{"formula": "clean tungsten (110) surface", "case": "reaction Mo(C6H6)2 → C12H11Mo* + H* (by C-H scission) at a full inhibitor layer of (dimethylamino)trimethylsilane (bound by SiMe3(NMe2) → SiC5H14N* + ½ H2; 2.0 per nm²), in-plane cell area 1.48 nm², pressure of the gas 10 Pa", "xc": "transition-state theory on r2SCAN+rVV10", "remark": "not checked against measurements; no path to this product was searched; the inhibitors move aside, over an unknown barrier; with estimated vibrations", "log kb (base 10, backward reaction, s⁻¹) at 250 °C": -15.2}